MACE-MPA-0 (machine-learned potential) run on keithconnite (Pd20Te7), Pt_Pd defect (site 3 of 4), substitution level 1/20 finished: ΔE_sub = 0.45 eV
r²SCAN run on Mg2Co2Ge (P4/mbm) finished: DOS within ~0.4 eV of E_F = 0.551 states/eV per atom, spin polarization P close to the Fermi level = 0.41 %, maximum local spin moment = 0.574 μ_B
r²SCAN run on tetragonal Ti2HfC2N (I4mm), neutral v_C defect (next to 4 Hf and 2 Ti), 30-atom supercell, elemental reference states finished: formation energy = 1.06 eV
r²SCAN run on hexagonal Ga2Rh3Ca (P6/mmm), Zn_Ga defect, substitution level 1/12 finished: DOS within ~0.4 eV of E_F = 0.546 states/eV per atom
HSE run on orthorhombic MoO3 (molybdenum trioxide) (Pnna) finished: theoretical largest spacing between adjacent energy levels near the Fermi level = 3.123 eV, theoretical electronic gap between occupied and empty levels = 3.123 eV [expt.: MoO3 (Pnma): band gap 2.9 eV (direct)]
LDA run on Sb2SeTe2 (Pnma), neutral Se interstitial, 40-atom cell, from the pure elements (remark: doubtful: it includes the strain energy of another functional's geometry) finished: formation energy = 0.41 eV
HSE run on rhombohedral Y3NO3 (R-3m), neutral v_O defect, supercell size: 28 atoms finished: theoretical largest spacing between adjacent energy levels near the Fermi level = 1.773 eV, theoretical electronic gap between occupied and empty levels = 1.773 eV
r2SCAN+D3(BJ) run on monoclinic Pt3SSe3Te2 (Cm) finished: cell parameter a = 12.20 Å, unit cell dimension b = 3.813 Å, lattice parameter c = 8.479 Å
vdW-DF-cx run on tetragonal AlAu (P4/nmm), (001) slab, 10.5 Å slab (remark: doubtful) finished: DOS within ~0.2 eV of E_F = 0.284 states/eV per atom
HSE run on trigonal Al5Ni (P-3m1) finished: DOS within ~0.2 eV of E_F = 0.313 states/eV per atom
MACE-MPA-0 (machine-learned potential) run on tetragonal In3CuSr (I4mm) finished: elastic stiffness c44 = 25.39 GPa, Poisson's ratio (Voigt–Reuss–Hill average) = 0.303, polycrystalline P-wave velocity = 3.302 km s⁻¹, aggregate shear-wave velocity V_S = 1.755 km s⁻¹, θ_D from the mean sound velocity = 198.2 K
r²SCAN run on orthorhombic CoFe4Mn3 (Pmm2) (remark: doubtful: the cell isn't fully relaxed) finished: average volume per atom = 12.6 Å³ per atom